formula, space group, system, functional, remark, result
YFePdSi₂, I-4m2, "(1 0 0)-oriented surface, 11.8-Å-thick slab", DFT-PBEsol, -, electronic density of states near the Fermi level (within about 0.2 eV) 0.680 states/eV per atom; spin polarization P close to the Fermi level -6.19 %; largest local magnetic moment (spin contribution) 1.501 μB
CaPdAs₂, Cmcm, "(0 0 1)-oriented surface, 4.6-Å-thick slab", DFT-r2SCAN, -, electronic density of states near the Fermi level (within about 0.2 eV) 0.534 states/eV per atom
FeIr₂, C2/m, -, DFT-PBEsol, not the ground state, electronic density of states near the Fermi level (within about 0.2 eV) 1.136 states/eV per atom; spin polarization P close to the Fermi level 13.20 %; polycrystalline shear modulus in the Voigt-Reuss-Hill approximation 161.3 GPa; aggregate Young's modulus Y (VRH) 407.6 GPa; largest local magnetic moment (spin contribution) 2.019 μB; Poisson's ratio νH in the Hill approximation 0.264
Y₂RhSn, P2₁/m, "(1 0 0)-oriented surface, 17.4-Å-thick slab", DFT-r2SCAN, -, electronic density of states near the Fermi level (within about 0.2 eV) 0.631 states/eV per atom